Computed values

When the gas-phase reaction [Zr(nPr)4]2 → 2 Zr(nPr)4 is calculated with a collision-limit estimate on PBE0-D3(BJ) (remark: not checked against measurements; at the collision or kT/h limit), the log10(k∞,max/s⁻¹) at 200 °C is 13.0. We ran a collision-limit estimate on ωB97M(2)//PBE0-D3(BJ) on the gas-phase reaction SbH2(NMe2) → SbH2 + NMe2 (remark: not checked against measurements) and found that its log10(k∞,max/s⁻¹) at 200 °C is -4.8, its log10(k∞,max/s⁻¹) at 300 °C is -0.8 and its log10(k∞,max/s⁻¹) at 400 °C is 2.0. When the gas-phase reaction Cu(nacnac)(thf) → Cu(nacnac) + THF (nacnac: N,N'-dimethyl-2,4-pentanediiminato, thf: tetrahydrofuran) is calculated with a collision-limit estimate on ωB97M(2)//PBE0-D3(BJ) (remark: not checked against measurements), the log10(k∞,max/s⁻¹) at 200 °C is 12.9. We ran a collision-limit estimate on ωB97M-V//PBE0-D3(BJ) on the gas-phase reaction [CaEt2]2 → 2 CaEt2 (remark: not checked against measurements) and found that its log10(k∞,max/s⁻¹) at 200 °C is -6.5, its log10(k∞,max/s⁻¹) at 300 °C is -1.9 and its log10(k∞,max/s⁻¹) at 400 °C is 1.3. We ran a collision-limit estimate on ωB97M(2)//PBE0-D3(BJ) on the gas-phase reaction [ZnH(OtBu)]2 → 2 ZnH(OtBu) (remark: not checked against measurements) and found that its log10(k∞,max/s⁻¹) at 200 °C is 0.3, its log10(k∞,max/s⁻¹) at 300 °C is 3.6 and its log10(k∞,max/s⁻¹) at 400 °C is 5.9. We ran a collision-limit estimate on ωB97M(2)//PBE0-D3(BJ) on the gas-phase reaction Sr(acac)2 → Sr(acac) + acac (acac: acetylacetonato) (remark: not checked against measurements) and found that its log10(k∞,max/s⁻¹) at 200 °C is -33.1, its log10(k∞,max/s⁻¹) at 300 °C is -23.7 and its log10(k∞,max/s⁻¹) at 400 °C is -17.1. We ran a collision-limit estimate on PBE0-D3(BJ) on the gas-phase reaction Mo(CO)5(N2) → Mo(CO)5 + N2 (remark: not checked against measurements) and found that its log10(k∞,max/s⁻¹) at 200 °C is 7.9, its log10(k∞,max/s⁻¹) at 300 °C is 9.6 and its log10(k∞,max/s⁻¹) at 400 °C is 10.8. We ran a collision-limit estimate on CCSD(T)//PBE0-D3(BJ) on the gas-phase reaction IrCp(CO)(SMe2) → IrCp(CO) + Me2S (remark: not checked against measurements; a ground state's spin is unsure) and found that its log10(k∞,max/s⁻¹) at 200 °C is -4.1, its log10(k∞,max/s⁻¹) at 300 °C is 0.0 and its log10(k∞,max/s⁻¹) at 400 °C is 3.0. We ran a collision-limit estimate on PBE0-D3(BJ) on the gas-phase reaction WF5 → WF4 + F (remark: not checked against measurements) and found that its log10(k∞,max/s⁻¹) at 200 °C is -33.9, its log10(k∞,max/s⁻¹) at 300 °C is -25.2 and its log10(k∞,max/s⁻¹) at 400 °C is -19.0. We ran a collision-limit estimate on CCSD(T)//PBE0-D3(BJ) on the gas-phase reaction CH3 → CH2 + H (remark: not checked against measurements) and found that its log10(k∞,max/s⁻¹) at 200 °C is -34.1, its log10(k∞,max/s⁻¹) at 300 °C is -25.2 and its log10(k∞,max/s⁻¹) at 400 °C is -19.0. When the gas-phase reaction BMe2(NHiPr) → BMe2 + NHiPr is calculated with a collision-limit estimate on ωB97M(2)//PBE0-D3(BJ) (remark: not checked against measurements), the log10(k∞,max/s⁻¹) at 200 °C is -40.7, the log10(k∞,max/s⁻¹) at 300 °C is -29.9 and the log10(k∞,max/s⁻¹) at 400 °C is -22.4. When the gas-phase reaction WO(OtBu)4 → WO(OtBu)3 + OtBu is calculated with a collision-limit estimate on ωB97M(2)//PBE0-D3(BJ) (remark: not checked against measurements), the log10(k∞,max/s⁻¹) at 200 °C is -18.0, the log10(k∞,max/s⁻¹) at 300 °C is -11.1 and the log10(k∞,max/s⁻¹) at 400 °C is -6.2. When the gas-phase reaction Zn(acac)2(NH3) → Zn(acac)2 + NH3 (acac: acetylacetonato) is calculated with a collision-limit estimate on PBE0-D3(BJ) (remark: not checked against measurements; at the collision or kT/h limit), the log10(k∞,max/s⁻¹) at 400 °C is 13.1. When the gas-phase reaction MoO(OtBu)4 → MoO(OtBu)3 + OtBu is calculated with a collision-limit estimate on r2SCAN-D4//PBE0-D3(BJ) (remark: not checked against measurements), the log10(k∞,max/s⁻¹) at 200 °C is -6.7, the log10(k∞,max/s⁻¹) at 300 °C is -1.8 and the log10(k∞,max/s⁻¹) at 400 °C is 1.6. When the gas-phase reaction Ni(MeCp)2 → Ni(MeCp) + MeCp is calculated with a collision-limit estimate on r2SCAN-D4//PBE0-D3(BJ) (remark: not checked against measurements), the log10(k∞,max/s⁻¹) at 200 °C is -20.7, the log10(k∞,max/s⁻¹) at 300 °C is -13.6 and the log10(k∞,max/s⁻¹) at 400 °C is -8.6. We ran a collision-limit estimate on ωB97M-V//PBE0-D3(BJ) on the gas-phase reaction Ir(iPr-fmd)3 → Ir(iPr-fmd)2 + iPr-fmd (iPr-fmd: N,N'-diisopropylformamidinato) (remark: not checked against measurements) and found that its log10(k∞,max/s⁻¹) at 200 °C is -9.3, its log10(k∞,max/s⁻¹) at 300 °C is -3.7 and its log10(k∞,max/s⁻¹) at 400 °C is 0.3. When the gas-phase reaction B(NHtBu)3 → B(NHtBu)2 + NHtBu is calculated with a collision-limit estimate on r2SCAN-D4//PBE0-D3(BJ) (remark: not checked against measurements), the log10(k∞,max/s⁻¹) at 200 °C is -26.3, the log10(k∞,max/s⁻¹) at 300 °C is -17.9 and the log10(k∞,max/s⁻¹) at 400 °C is -12.0. We ran a collision-limit estimate on r2SCAN-D4//PBE0-D3(BJ) on the gas-phase reaction AlEt3(thf) → AlEt3 + THF (thf: tetrahydrofuran) (remark: not checked against measurements) and found that its log10(k∞,max/s⁻¹) at 200 °C is 8.2, its log10(k∞,max/s⁻¹) at 300 °C is 10.1 and its log10(k∞,max/s⁻¹) at 400 °C is 11.3. We ran a collision-limit estimate on ωB97M(2)//PBE0-D3(BJ) on the gas-phase reaction PFCl2 → PCl2 + F (remark: not checked against measurements) and found that its log10(k∞,max/s⁻¹) at 200 °C is -36.6, its log10(k∞,max/s⁻¹) at 300 °C is -27.2 and its log10(k∞,max/s⁻¹) at 400 °C is -20.6. When the gas-phase reaction As(iPr)3 → As(iPr)2 + iPr is calculated with a collision-limit estimate on ωB97M-V//PBE0-D3(BJ) (remark: not checked against measurements), the log10(k∞,max/s⁻¹) at 200 °C is -5.9, the log10(k∞,max/s⁻¹) at 300 °C is -1.3 and the log10(k∞,max/s⁻¹) at 400 °C is 1.9. When the gas-phase reaction [CdBr2]2 → 2 CdBr2 is calculated with a collision-limit estimate on PBE0-D3(BJ) (remark: not checked against measurements), the log10(k∞,max/s⁻¹) at 200 °C is 6.7, the log10(k∞,max/s⁻¹) at 300 °C is 8.4 and the log10(k∞,max/s⁻¹) at 400 °C is 9.6. When the gas-phase reaction AlMeCl2(CO) → AlMeCl2 + CO is calculated with a collision-limit estimate on CCSD(T)//PBE0-D3(BJ) (remark: not checked against measurements; at the collision or kT/h limit), the log10(k∞,max/s⁻¹) at 200 °C is 13.0 and the log10(k∞,max/s⁻¹) at 300 °C is 13.1. When the gas-phase reaction Sr(dmap)2 → Sr(dmap) + dmap (dmap: 1-dimethylamino-2-propoxo) is calculated with a collision-limit estimate on ωB97M-V//PBE0-D3(BJ) (remark: not checked against measurements), the log10(k∞,max/s⁻¹) at 200 °C is -27.5, the log10(k∞,max/s⁻¹) at 300 °C is -18.9 and the log10(k∞,max/s⁻¹) at 400 °C is -12.9. When the gas-phase reaction GeF4(NH2Me) → GeF4 + MeNH2 is calculated with a collision-limit estimate on CCSD(T)//PBE0-D3(BJ) (remark: not checked against measurements), the log10(k∞,max/s⁻¹) at 200 °C is 8.5, the log10(k∞,max/s⁻¹) at 300 °C is 10.1 and the log10(k∞,max/s⁻¹) at 400 °C is 11.2. When the gas-phase reaction VF3 → VF2 + F is calculated with a collision-limit estimate on PBE0-D3(BJ) (remark: not checked against measurements), the log10(k∞,max/s⁻¹) at 200 °C is -37.9, the log10(k∞,max/s⁻¹) at 300 °C is -28.5 and the log10(k∞,max/s⁻¹) at 400 °C is -21.9. When the gas-phase reaction CFCl3 → CCl3 + F is calculated with a collision-limit estimate on ωB97M-V//PBE0-D3(BJ) (remark: not checked against measurements), the log10(k∞,max/s⁻¹) at 200 °C is -30.9, the log10(k∞,max/s⁻¹) at 300 °C is -22.4 and the log10(k∞,max/s⁻¹) at 400 °C is -16.4. When the gas-phase reaction SnMe3(nPr) → SnMe3 + nPr is calculated with a collision-limit estimate on PBE0-D3(BJ) (remark: not checked against measurements), the log10(k∞,max/s⁻¹) at 200 °C is -9.8, the log10(k∞,max/s⁻¹) at 300 °C is -4.6 and the log10(k∞,max/s⁻¹) at 400 °C is -1.0. When the gas-phase reaction PbF4 → PbF3 + F is calculated with a collision-limit estimate on CCSD(T)//PBE0-D3(BJ) (remark: not checked against measurements), the log10(k∞,max/s⁻¹) at 200 °C is -16.1, the log10(k∞,max/s⁻¹) at 300 °C is -10.2 and the log10(k∞,max/s⁻¹) at 400 °C is -6.1. We ran a collision-limit estimate on CCSD(T)//PBE0-D3(BJ) on the gas-phase reaction Os(CO)4 → Os(CO)3 + CO (remark: not checked against measurements) and found that its log10(k∞,max/s⁻¹) at 200 °C is -2.1, its log10(k∞,max/s⁻¹) at 300 °C is 1.5 and its log10(k∞,max/s⁻¹) at 400 °C is 4.0. When the gas-phase reaction CuEt → Cu + Et is calculated with a collision-limit estimate on ωB97M(2)//PBE0-D3(BJ) (remark: not checked against measurements), the log10(k∞,max/s⁻¹) at 200 °C is -8.2, the log10(k∞,max/s⁻¹) at 300 °C is -3.9 and the log10(k∞,max/s⁻¹) at 400 °C is -0.8. When the gas-phase reaction TiMeCl3 → TiCl3 + Me is calculated with a collision-limit estimate on PBE0-D3(BJ) (remark: not checked against measurements), the log10(k∞,max/s⁻¹) at 200 °C is -5.5, the log10(k∞,max/s⁻¹) at 300 °C is -1.4 and the log10(k∞,max/s⁻¹) at 400 °C is 1.4. We ran a collision-limit estimate on ωB97M(2)//PBE0-D3(BJ) on the gas-phase reaction HfBr → Hf + Br (remark: not checked against measurements; spin-orbit coupling is treated only roughly) and found that its log10(k∞,max/s⁻¹) at 200 °C is -29.7, its log10(k∞,max/s⁻¹) at 300 °C is -22.0 and its log10(k∞,max/s⁻¹) at 400 °C is -16.6.